We ran r2SCAN+rVV10 on a Si atom (in C4H10O2Si; bonded to 2 O, and to 2 O of the surface) of the adsorbed product of the step O-H* + O-Si(OEt)3* → (O)2Si(OEt)2* + EtOH (earlier: Si(OEt)4 binds at O-H and loses OEt as EtOH) on hydroxylated α-Al₂O₃ (0001) facet with bridge-bonded OH at a surface concentration of 15.3/nm² (adsorption density 0.73 nm⁻²) (remark: the product may have lower forms) and found that its d_min(Si–O) is 1.64 Å, its longest Si-O bond distance is 1.66 Å, its shortest adsorbate–surface Si–O distance is 1.60 Å, its maximum Si–O bond distance to the substrate is 1.63 Å and its z coordinate relative to the highest non-hydrogen atom of the slab without adsorbate is 1.2 Å.
When the fluorine–magnesium complex (F(O)–Mg(Si)) in alpha-quartz silicon(IV) oxide (lowest formation energy configuration for each q) is calculated with DD-r2SCAN (remark: its two charges lie on unlike sites or axes; not checked against measurements), the ε(0/-1) − Ev is 3.77 eV, the pressure coefficient of ε(0/-1) − EV is 17 meV/GPa and the pressure derivative of the (0/-1) level depth below the conduction-band minimum is 112 meV/GPa.